DFT results

BiTiO3 (space group R-3) by SevenNet-0+D3(BJ) (machine-learned potential) (remark: doubtful: it relaxed to a cell whose proportions differ from the given one's by over 8%) -> shear modulus (Hill average) 16.84 GPa, Young's modulus (Hill average) 45.15 GPa, elastic constant C11 144.6 GPa, elastic constant C12 86.89 GPa, elastic constant C13 13.41 GPa, elastic constant C33 37.20 GPa
InB3P4 (space group P-43m) by DFT-PBE (remark: doubtful) -> shear modulus (Hill average) 69.96 GPa, Young's modulus (Hill average) 175.2 GPa, elastic constant C11 199.3 GPa, elastic constant C12 76.95 GPa, elastic constant C44 76.51 GPa, Poisson's ratio (Hill average) 0.252
HfSi5N8 (space group I-4) by GFN1-xTB (tight binding) (remark: doubtful: the cell is unstable against strain in DFT) -> shear modulus (Hill average) 66.26 GPa, Young's modulus (Hill average) 178.0 GPa, elastic constant C11 252.5 GPa, elastic constant C12 170.4 GPa, elastic constant C13 152.8 GPa, elastic constant C33 246.6 GPa
zinc-blende ZnS (space group F-43m) by MACE-MPA-0 (machine-learned potential) -> shear modulus (Hill average) 31.00 GPa, Young's modulus (Hill average) 81.17 GPa, elastic constant C11 93.14 GPa, elastic constant C12 59.76 GPa, elastic constant C44 46.87 GPa, Poisson's ratio (Hill average) 0.309 [experimental value: shear modulus = 31.2 GPa (β), Young's modulus = 75 GPa (zincblende), C11 = 108 GPa (cubic, single crystal, 298 K), C12 = 66.64 GPa (cubic, single crystal, 77 K, constant E), C44 = 45.1 GPa (cubic, single crystal, 302 K), Poisson's ratio = 0.29 (sphalerite, CVD material)]
WAlCP (space group P3m1) by PET-OMAD-S (machine-learned potential) -> shear modulus (Hill average) 43.91 GPa, Young's modulus (Hill average) 120.2 GPa, elastic constant C11 256.5 GPa, elastic constant C12 190.9 GPa, elastic constant C13 93.37 GPa, elastic constant C33 178.1 GPa
CsCl-type RhAl, cell parameters taken from FeRh by MACE-MPA-0 (machine-learned potential) -> shear modulus (Hill average) 96.62 GPa, Young's modulus (Hill average) 247.0 GPa, elastic constant C11 291.2 GPa, elastic constant C12 132.9 GPa, elastic constant C44 110.4 GPa, Poisson's ratio (Hill average) 0.278
NbTaCo4 (space group F-43m) by SevenNet-0 (machine-learned potential) -> shear modulus (Hill average) 54.95 GPa, Young's modulus (Hill average) 151.5 GPa, elastic constant C11 262.5 GPa, elastic constant C12 180.0 GPa, elastic constant C44 66.62 GPa, Poisson's ratio (Hill average) 0.378
TiHfN (space group Pmn21) by PET-OMat-S (machine-learned potential) -> shear modulus (Hill average) 109.9 GPa, Young's modulus (Hill average) 276.2 GPa, Poisson's ratio (Hill average) 0.257, longitudinal speed of sound in a polycrystal 5.947 km/s, transverse speed of sound in a polycrystal 3.402 km/s, elastic Debye temperature 466.8 K
ZnAgLa (space group P-6m2) by PET-OMat-S (machine-learned potential) -> shear modulus (Hill average) 16.85 GPa, Young's modulus (Hill average) 45.40 GPa, elastic constant C11 94.94 GPa, elastic constant C12 53.25 GPa, elastic constant C13 40.70 GPa, elastic constant C33 43.53 GPa
NbTaCs2O6 (space group P4/mmm) by DFT (r2SCAN) -> shear modulus (Hill average) 127.2 GPa, Young's modulus (Hill average) 311.4 GPa, elastic constant C11 366.2 GPa, elastic constant C12 99.70 GPa, elastic constant C13 99.53 GPa
Ba2HfO4 (space group I4/mmm) by DFT-PBE -> shear modulus (Hill average) 59.67 GPa, Young's modulus (Hill average) 151.6 GPa, elastic constant C11 222.4 GPa, elastic constant C12 55.04 GPa, elastic constant C13 63.19 GPa
Hg3S2Se (space group P3m1) by DFT (r2SCAN) (remark: doubtful) -> shear modulus (Hill average) 13.74 GPa, Young's modulus (Hill average) 38.05 GPa, elastic constant C11 74.34 GPa, elastic constant C12 49.87 GPa, elastic constant C13 40.36 GPa, elastic constant C33 85.56 GPa
Zr2MgCaP4 (space group P4/mmm) by MACE-MPA-0 (machine-learned potential) -> shear modulus (Hill average) 54.12 GPa, Young's modulus (Hill average) 135.4 GPa, elastic constant C11 207.8 GPa, elastic constant C12 26.05 GPa, elastic constant C13 33.44 GPa, elastic constant C33 214.5 GPa
CoZrP (space group F-43m) by MACE-MPA-0 (machine-learned potential) -> shear modulus (Hill average) 60.94 GPa, Young's modulus (Hill average) 165.3 GPa, elastic constant C11 282.5 GPa, elastic constant C12 146.6 GPa, elastic constant C44 56.68 GPa, Poisson's ratio (Hill average) 0.356
YGa2AlN4 (space group P2/m), on the lattice of YSc2AlN4 by PET-OMAD-S (machine-learned potential) -> shear modulus (Hill average) 45.35 GPa, Young's modulus (Hill average) 121.1 GPa, Poisson's ratio (Hill average) 0.336, longitudinal speed of sound in a polycrystal 5.675 km/s, transverse speed of sound in a polycrystal 2.824 km/s, elastic Debye temperature 419.6 K
LaMn2SbBi (space group P3m1) by MACE-MPA-0 (machine-learned potential) -> shear modulus (Hill average) 11.61 GPa, Young's modulus (Hill average) 32.18 GPa, elastic constant C11 75.01 GPa, elastic constant C12 22.06 GPa, elastic constant C13 38.26 GPa, elastic constant C33 80.34 GPa
L21 TiRh2Mn by PET-OMat-S (machine-learned potential) -> shear modulus (Hill average) 40.16 GPa, Young's modulus (Hill average) 111.7 GPa, elastic constant C11 187.0 GPa, elastic constant C12 160.0 GPa, elastic constant C44 80.00 GPa, Poisson's ratio (Hill average) 0.390
V2Nb3Ta3N8 (space group P3m1) by MACE-MPA-0 (machine-learned potential) -> shear modulus (Hill average) 123.1 GPa, Young's modulus (Hill average) 327.6 GPa, elastic constant C11 554.1 GPa, elastic constant C12 219.3 GPa, elastic constant C13 174.4 GPa, elastic constant C33 652.7 GPa
NbLuO4 (space group Cmmm) by SevenNet-0 (machine-learned potential) -> shear modulus (Hill average) 72.58 GPa, Young's modulus (Hill average) 190.8 GPa, Poisson's ratio (Hill average) 0.315, longitudinal speed of sound in a polycrystal 6.195 km/s, transverse speed of sound in a polycrystal 3.222 km/s, elastic Debye temperature 454.9 K
CuTi (space group P-6m2) by EAM (force field) (remark: doubtful: it relaxed to a cell whose proportions differ from the given one's by over 8%) -> shear modulus (Hill average) 33.45 GPa, Young's modulus (Hill average) 89.95 GPa, elastic constant C11 137.1 GPa, elastic constant C12 93.73 GPa, elastic constant C13 55.80 GPa, elastic constant C33 184.6 GPa [experimental value: CuTi (amorphous): Young's modulus = 100 GPa]
Ti4MoN5 (space group P-6m2) by PET-OMat-S (machine-learned potential) -> shear modulus (Hill average) 188.3 GPa, Young's modulus (Hill average) 459.5 GPa, elastic constant C11 528.6 GPa, elastic constant C12 127.1 GPa, elastic constant C13 122.5 GPa, elastic constant C33 676.3 GPa
TiTa2HfO8 (space group Cmmm) by SevenNet-l3i5 (machine-learned potential) -> shear modulus (Hill average) 80.10 GPa, Young's modulus (Hill average) 212.1 GPa
Hg2Cd4SeTe5 (space group P3m1) by Stillinger-Weber (force field) -> shear modulus (Hill average) 19.09 GPa, Young's modulus (Hill average) 50.06 GPa, elastic constant C11 71.86 GPa, elastic constant C12 31.42 GPa, elastic constant C13 29.06 GPa, elastic constant C33 74.53 GPa
NbHf3N4 (space group R-3m) by PET-OMAD-S (machine-learned potential) -> shear modulus (Hill average) 154.2 GPa, Young's modulus (Hill average) 384.3 GPa, elastic constant C11 445.2 GPa, elastic constant C12 131.9 GPa, elastic constant C13 180.2 GPa, elastic constant C33 397.9 GPa
Sn2Y3Ca3 (space group Pmmm) by PET-OMat-S (machine-learned potential) -> shear modulus (Hill average) 24.80 GPa, Young's modulus (Hill average) 60.92 GPa
CuMg5O6 (space group C2/m) by SevenNet-0 (machine-learned potential) -> shear modulus (Hill average) 87.57 GPa, Young's modulus (Hill average) 220.8 GPa, Poisson's ratio (Hill average) 0.261, longitudinal speed of sound in a polycrystal 8.213 km/s, transverse speed of sound in a polycrystal 4.673 km/s, elastic Debye temperature 725.2 K
Mo3TaC4 (space group Pm-3m) by DFT-PBE -> shear modulus (Hill average) 178.8 GPa, Young's modulus (Hill average) 454.2 GPa, elastic constant C12 158.2 GPa, elastic constant C44 139.4 GPa
CuCo (space group Imma) by MEAM (force field) -> shear modulus (Hill average) 70.78 GPa, Young's modulus (Hill average) 187.7 GPa, highest zone-centre vibration of the computed cell 239.7 cm⁻¹, energy relative to the R-3m order 30.62 meV/atom, Poisson's ratio (Hill average) 0.326, longitudinal speed of sound in a polycrystal 5.604 km/s
NiZnSn2 (space group P-3m1) by PET-OMat-S (machine-learned potential) -> shear modulus (Hill average) 31.16 GPa, Young's modulus (Hill average) 82.12 GPa, elastic constant C11 114.1 GPa, elastic constant C12 58.85 GPa, elastic constant C13 47.91 GPa, elastic constant C33 138.7 GPa
Ge3Si3N8 (space group R3) by DFT-PBEsol -> shear modulus (Hill average) 121.1 GPa, Young's modulus (Hill average) 308.9 GPa, elastic constant C11 423.6 GPa, elastic constant C12 144.9 GPa, elastic constant C13 114.4 GPa
rutile-type NiF2 by DFT-PBE -> shear modulus (Hill average) 39.87 GPa, Young's modulus (Hill average) 106.6 GPa, largest spin moment on one atom 1.655 μB, Poisson's ratio (Hill average) 0.337, longitudinal speed of sound in a polycrystal 5.905 km/s [experimental value: shear modulus = 45.9 GPa (rutile, 300 K, Hill average from single-crystal elastic constants, ultrasonic pulse), ordered moment = 2 μB (tetragonal, for Ni, 23 K), Poisson's ratio = 0.331 (rutile, 300 K, Hill average from single-crystal elastic constants, ultrasonic pulse), longitudinal speed of sound = 6.147 km/s (rutile, 300 K, isotropic Hill average from single-crystal elastic constants, ultrasonic pulse)]
Sn2ZnCdO6 (space group R3) by SevenNet-l3i5 (machine-learned potential) -> shear modulus (Hill average) 37.22 GPa, Young's modulus (Hill average) 101.9 GPa, elastic constant C11 244.5 GPa, elastic constant C12 126.7 GPa, elastic constant C13 77.41 GPa, elastic constant C33 163.7 GPa